Simulation summary

compound, symmetry, system, functional, remark, result
theta-Al₂O₃, C2/m, "defect pair of hafnium replacing aluminum and an oxygen vacancy (Hf_{Al}–V_{O}), charge 0, spin 1/2, on the Al site with 6 O at a mean 1.93 Å and the O site with 3 Al at a mean 1.79 Å, about Cs symmetry, nucleus: Al with 3 O at 1.78 to 1.83 Å, 2.86 Å from the atom with the most spin, mean of 2 alike", DD-PBE0 on HSE06 geometries, -, ²⁷Al nuclear quadrupole coupling constant (NQCC) 5.93 MHz; Voronoi atomic spin population ρ 0.132 electrons
AlAs, F4̄3m, "under a constant hydrostatic pressure of 4 GPa, in tension along [111], other stresses relaxed, stress and strain counted from the hydrostatic state", r2SCAN, -, Cauchy stress at 1% tensile strain 1.49 GPa; Cauchy stress at 2.5% tensile strain 3.72 GPa; Cauchy stress at 5% tensile strain 7.32 GPa; Cauchy stress at 7.5% tensile strain 10.7 GPa; Cauchy stress at 10% tensile strain 13.8 GPa; Cauchy stress at 12.5% tensile strain 16.4 GPa
MgO, Fm3̄m, "vanadium replacing magnesium, net spin 2 μB at charge +1 and 3 μB at charge 0", HSE06, -, (0/+1) CTL above the VBM 3.71 eV; (0/+1) CTL below the CBM 2.83 eV
Al(N(CH₃)₂)3 + O → Al(CH₃NCH₂)(N(CH₃)₂)2 + OH (gas-phase abstraction), -, -, transition-state theory with Eckart tunneling on r2SCAN-D4//ωB97X-D3(BJ), "in ωB97M-V at 300 °C it's limited by collisions, so only an upper bound; overstated, as the saddle lies below the reactants; the pair may be trapped as a complex", decadic logarithm of the reaction rate constant in cm³ per molecule per second at 100 °C in the high-pressure limit -9.2; decadic logarithm of the reaction rate constant in cm³ per molecule per second at 200 °C in the high-pressure limit -9.2; decadic logarithm of the reaction rate constant in cm³ per molecule per second at 300 °C in the high-pressure limit -9.1; decadic logarithm of the reaction rate constant in cm³ per molecule per second at 400 °C in the high-pressure limit -9.1
gaseous PH2(OEt), -, name: ethoxyphosphine, G0W0@ωB97X-D3(BJ)//ωB97X-D3(BJ), not checked against measurements, "vertical ionization energy from occupied level 10 (counted from the HOMO, degenerate levels as one) 20.2 eV; vertical ionization energy from occupied level 11 (counted from the HOMO, degenerate levels as one) 21.1 eV; vertical ionization energy from occupied level 12 (counted from the HOMO, degenerate levels as one) 24.7 eV; vertical ionization energy from occupied level 13 (counted from the HOMO, degenerate levels as one) 31.8 eV"
"Si0.5Ge0.5(100)-(2×1), with one H on each dimer atom", -, "etch step Cl2(g) → Cl (on the site's neighbour Ge) + Cl (on the site's own Si), with the surface's Si-Ge parted (the first reaction of Cl2 near the Si-Si back bond of (*Ge)(*GeH)(*Si)SiH), at a site with one Si that starts bonded to H at 1.49, Si at 2.36, Ge at 2.40 and Ge at 2.45 Å, 1.22 nm² cell", RPBE//r2SCAN+rVV10, r2SCAN+rVV10 missed its lab check on barriers; another bond may react more easily; one random arrangement of the alloy, E(TS) − E(adsorbed reactants) 0.36 eV; barrier height relative to the separated reactants 0.44 eV; E_a (reverse) 2.84 eV; effective barrier (largest energy rise from an earlier to a later state along the pathway) 0.44 eV
bixbyite In2O3, Ia-3, "W on In's site next to a vacancy of In, charge +1, spin 1/2, on the In site with 6 O at a mean 2.18 Å and the In site with 6 O at a mean 2.19 Å, about C1 symmetry, nucleus: In with 6 O at 2.15 to 2.20 Å, 4.51 Å from the atom with the most spin", PBEsol on HSE06 geometries, this charge is never the stable one, C_Q(¹¹⁵In) 140 MHz; Voronoi atomic spin population ρ 0.001 electrons
BaF₂ surface with (111) orientation, -, "reaction Ba(Me2amd)* + F* → Ba vacancy + BaF(Me2amd)(g) (Me2amd = N,N'-dimethylacetamidinate) at a top Ba atom (originally bonded to 7 F), 1.48 nm² cell", RPBE//r2SCAN+rVV10, not checked against measurements, desorption energy of the etching product 3.03 eV
Si(OEt)4 adsorbed on bare monoclinic HfO2(001), -, "coverage 0.95 per nm², reacted: split into SiC6H15O3 (on Hf and O) and C2H5O (on Hf), 1 Si-O bond opened", HSE06-D3//r2SCAN+rVV10, "not checked against measurements; the surface is metastable, as it has a lower form; other products may be lower", E_ads for reactive adsorption from the gas phase (negative if exothermic) -4.54 eV
V_Si near the SiO₂/Si₀.₇₅Ge₀.₂₅(110) interface (Si₀.₇₅Ge₀.₂₅ pseudomorphic to Si), -, "0.8 Å into the Si0.75Ge0.25 from interface 1, at a site bonded to 1 O + 3 Si", HSE06, one site in one model; a charge may be bound only by the small cell, "net magnetic moment (spin only) in charge state 0 0.00 μ_B; shortest distance between neighboring atoms across the vacancy, O-Si, charge state 0 1.62 Å"
monoclinic Ga₂O₃, -, "defect pair of calcium replacing gallium and hydrogen at an interstitial site (Ca_{Ga}–Hᵢ), charge 0, on the Ga site with 6 O at 1.94 to 2.07 Å, atom: O with 1 H at 1.01 Å, 2 Ga at 1.90 to 2.07 Å and 1 Ca at 2.32 Å, 1.0 Å from the defect", HSE06 ΔSCF on r2SCAN geometries, such values missed their lab check, O 1s core-level shift relative to the same site in the perfect crystal 1.66 eV; O 1s XPS chemical shift vs. the mean of all oxygen sites in the defect-free crystal 1.43 eV
non-crystalline In–Ga–Zn oxide with [In]:[Ga]:[Zn] = 3:2:1, -, "O atom (bonded to 2 In, 1 Ga and 1 Zn; 3.53 Å from the defect) at interstitial H (charge +1; as a hydroxyl; nearest metals Ga at 2.4 Å, In at 2.6 Å, Ga at 2.7 Å, Ga at 2.7 Å and In at 3.2 Å)", HSE06 on r2SCAN geometries, such values missed their lab check; a learned potential made the glass, C_Q(¹⁷O) 3.25 MHz
antipolar orthorhombic (Pbca) ZrO2, -, "clamped to the polar phase's (011) plane at +2% biaxial strain, in its own lowest orientation", LDA, not checked against measurements, smallest of the three pseudocubic lattice parameters 4.990 Å; middle pseudocubic lattice parameter 5.050 Å; longest pseudocubic lattice parameter 5.318 Å
bare Pt(111), -, "W atom (in C4O4W; bonded to 4 C, and to 4 Pt of the surface) of the adsorbed product of the step W(CO)5* → W(CO)4* + CO* (earlier: W(CO)6 dissociates at its bond to CO), coverage 0.94 per nm²", r2SCAN ΔSCF on r2SCAN+rVV10 geometries, "its lab check passed, but had no case like this; the program warned about the relaxation's electronic state; its calibration, in a metal, may not carry over; the product may have lower forms; less sure for a transition metal in a compound", "W 4f7/2 binding energy (referenced to the Fermi level, calibrated to one measured line) 31.03 eV"
V-doped 2H-MoSe₂ (P63/mmc) with 4.17% of Mo sites substituted (6.7×10²⁰ cm⁻³), -, "bulk layered crystal, periodic array of neutral dopants, at the undoped r2SCAN+rVV10 lattice, no spin-orbit coupling", LAK on r2SCAN+rVV10 geometries, the same calculation in HSE06 missed its lab check, "computed bandgap shift upon doping, measured between the host-like band edges -0.045 eV"
4H-SiC, -, "defect pair of phosphorus replacing silicon and fluorine at an interstitial site (P_{Si}–Fᵢ), 4H polytype, charge +1, spin 1/2, on the quasi-cubic site of Si, about C1 symmetry, nucleus: C with 1 P at 1.80 Å and 3 Si at 1.89 to 1.93 Å, 2.65 Å from the atom with the most spin", HSE06, this charge is never the stable one, isotropic HFCC for ¹³C 15.6 MHz; ¹³C anisotropic hyperfine parameter b (A∥ = a + 2b) 2.88 MHz; Voronoi atomic spin population ρ 0.024 electrons; s-projected spin magnetization within the atom's PAW sphere 0.002 electrons; p-orbital spin population in the atom's PAW sphere 0.012 electrons
NiAl bicrystal (CsCl structure type) with Ni atoms replaced by Ru at its Σ9 (221)[11̄0] symmetric tilt boundary, -, 4.06 solute atoms per nm², r2SCAN + Landauer transport, this method missed its lab check on pure metals' clean boundaries; a lower structure may exist; the solute hardly binds there; the solute's site lies off the boundary plane; may not be converged, solute contribution to the specific grain boundary resistance 0.030 fΩ m²; Sharvin-corrected specific resistance 1.15 fΩ m²; R̄ 54.9 %; Landauer–Büttiker conductance per unit area 0.4777 ×10¹⁵ S/m²
"MFM capacitor at V = 0 (film: Pca21 Hf₀.₅Zr₀.₅O₂ (001), both electrodes: Mo (110))", -, "8 cation planes thick, ordered alloy, bcc Mo strained to fit the film, single domain, polarization counted from cubic fluorite, with Sn in place of all the outermost cations at its top interface, polarized away from the top interface", r2SCAN+rVV10, not checked against measurements, mean out-of-plane polar cation–anion off-centring in the bulk material 0.29 Å
N_O in the vicinity of the SiO₂/Si₃N₄ heterointerface, -, "1.4 Å into the amorphous SiO2 from interface 2, at a site bonded to 2 Si", TASK, one site in one model; one charge is only metastable; the same calculation in HSE06 missed its lab check, Fermi level above the amorphous Si₃N₄ VBM at which charge states +1 and 0 have equal formation energy -0.66 eV
"(101̄0) surface of GaN, capped with one OH per top-layer Ga and one H per top-layer N, in which 1.0 OH per nm² have been replaced by Cl", -, 0.99 nm² cell, r2SCAN+rVV10, -, back-bond scission count per cell 0
non-crystalline In–Ga–Zn oxide with [In]:[Ga]:[Zn] = 10:1:1, -, "O atom (bonded to 2 In and 1 Zn; 3.56 Å from the defect) at an O vacancy (charge 0; the missing O was bonded to 3 In; nearest metals In at 2.1 Å, In at 2.2 Å, In at 2.8 Å, In at 3.6 Å and In at 3.6 Å)", HSE06 on r2SCAN geometries, such values missed their lab check; a learned potential made the glass; it may ionize in a larger cell; includes a lasting rearrangement of the glass, C_Q(¹⁷O) 5.09 MHz
cluster of 5 Sb atoms on W(110) precovered with 0.5 ML of O at threefold sites in a (2×1) pattern, -, unreacted with the surface, PBEsol, the same calculation in r2SCAN+rVV10 missed its lab check; the flat form isn't level, energy change on going from the flat-lying to the heaped or upright form 1.02 eV
amorphous In-Zn oxide (In:Zn = 2:1), -, "O atom (bonded to 3 In; 3.95 Å from the defect) at an O vacancy holding one H (charge -1; as H on metal; the missing O was bonded to 2 In and 1 Zn; nearest metals In at 1.4 Å, In at 2.0 Å, Zn at 3.1 Å, Zn at 3.2 Å and In at 3.7 Å)", r2SCAN, "not checked against measurements; a learned potential made the glass; metals trap two of the electrons, and in HSE06 such forms are almost never as stable as charge +1; includes a lasting rearrangement of the glass; without the cell's charged background, about 0.2 eV higher per unit of positive charge; with the core hole its sign may differ", initial-state contribution to the O 1s binding energy shift from the average over O atoms in the defect-free film 0.14 eV; initial-state O 1s core-level binding energy shift relative to the same atom in the defect-free structure 0.13 eV
gas-phase dissociation CoCp(CO)(thf) → CoCp(CO) + THF, -, thf: tetrahydrofuran, ωB97M-V//ωB97X-D3(BJ), not checked against measurements; the double hybrid and the other functionals disagree; a ground state's spin is unsure, bond dissociation energy at 0 K 0.50 eV
aqueous cleavage of the Si-N bond of SiCl(OH)2-NHSiH3 (a cluster model of nitride with leftover Cl) by HF2⁻ with NH4⁺, -, "3 further explicit waters, etchant at 1 mol/L, its parts already together, associative path", LC-ωPBE-D3(BJ)/SMD//B3LYP-D4, this method missed its lab check, "relative Gibbs energy of the pre-reactive complex (25 °C, separated reactants as zero) 14.3 kJ/mol; Gibbs free energy of the first transition state (Si-F bond formation and H transfer) relative to the separated reactants at 25 °C 47.3 kJ/mol; Gibbs energy change from the separated reactants to the first intermediate (adduct) at 25 °C 12.3 kJ/mol; G_rel of the 2nd TS (2 H transfers, T = 25 °C, zero at isolated reactants) 24.4 kJ/mol; ΔG of the second intermediate vs. separated reactants (adduct, 25 °C) -0.4 kJ/mol; G(TS3, Si-N breaking) − ΣG(isolated reactants) at 25 °C 11.2 kJ/mol"
Ta_1 on Os(0001), -, -, PBEsol, the same calculation in r2SCAN+rVV10 missed its lab check on barriers, lowest hopping diffusion barrier 0.585 eV
CH₃CH₂I* → CH₃CHI* + H* on Ru(0001) at a TMM precoverage of 2.9 nm⁻², -, "1.02 nm² cell, tmm: trimethylenemethane", optB88-vdW//rev-vdW-DF2, the same calculation in rev-vdW-DF2 missed its lab check on clean surfaces' barriers; it binds differently on the clean surface; the clean surface's value is doubtful; further bonds break past the saddle, "TS energy shift, covered minus clean surface, gas-referenced 2.40 eV"
Mo₂N, I4₁/amd, "unsupported 1.19-nm-thick nanosheet with (001) faces, made, 18 atomic layers, 300 K, current along the more conductive in-plane <100> axis", RPBE on rescaled r2SCAN geometries, not checked against measurements, ballistic electrical conductance per unit transverse length 10.3 G₀/nm; specific ballistic conductance G_b/A 0.666 ×10¹⁵ S/m²; ballistic conductance per unit area relative to bulk 0.721; electrical conductivity normalized to the bulk value for the same constant relaxation time 0.759
aqueous Ta-O scission with H₃PO₄ as the etching species (TaO(OH)₂-OTaO(OH)₂ cluster for Ta₂O₅), -, "3 further explicit waters, etchant at 1 mol/L, a path on which the metal first binds the new group", ωB97M-V/C-PCM//B3LYP-D4, "this method missed its lab check; the metal has fewer neighbors than in many solids, so may react far more easily than its film; the metal may hold too few waters; ωB97M-V's barriers on metals are below measured ones; forms with a further bridge, which can be much lower, were left out", Gibbs free energy barrier at 25 °C (largest rise from the reactants or any preceding minimum) 78.8 kJ/mol; log10 of the pseudo-first-order Eyring rate constant per bond in s⁻¹ at 25 °C and 1 mol/L etchant -1.0
ZB InP, -, "defect pair of silicon replacing indium and an indium vacancy (Si_{In}–V_{In}), charge -1, spin 1/2, about C1 symmetry, nucleus: P with 3 In at 2.55 to 2.56 Å, with the most spin", HSE06, -, Voronoi atomic spin population ρ 0.746 electrons; s-projected spin magnetization within the atom's PAW sphere 0.022 electrons; p-orbital spin population in the atom's PAW sphere 0.371 electrons; integrated d spin density inside the atomic PAW sphere -0.001 electrons
2H-MoS₂, -, "defect pair of fluorine replacing sulfur and niobium replacing molybdenum (F_{S}–Nb_{Mo}), 2H polytype, at the measured lattice, charge 0, atom: F with 2 Mo at 2.21 Å, 1 Nb at 2.22 Å and 1 S at 2.82 Å, part of the defect", HSE06 ΔSCF on r2SCAN geometries, "such values missed their lab check, which had only other elements", F 1s core-level binding energy shift relative to substitutional F on the S site in charge state -1 2.31 eV
alpha-quartz SiO2, P3221, "B on Si's site next to interstitial K, charge +1, spin 1/2, about C1 symmetry, nucleus: B with 3 O at 1.35 to 1.38 Å, part of the defect, 2.79 Å from the atom with the most spin", r2SCAN on HSE06 geometries, in a test radical the isotropic part was over 25% off the all-electron value, a_iso(¹¹B) -0.46 MHz; b(¹¹B) (A∥ = a + 2b) 0.98 MHz